Compound, Symmetry, Case, Theory, Remark, Top optical phonon [cm-1]
Al3CuFe2, P4/mmm, +1.5% uniaxial strain along [110], r2SCAN meta-GGA, "doubtful: the cells may be in different spin or electronic states, so their differences needn't come from the stated change; without LO-TO splitting", 369
V5Sc, Cmmm, -, PET-OMAD-S (machine-learned potential), without LO-TO splitting, 260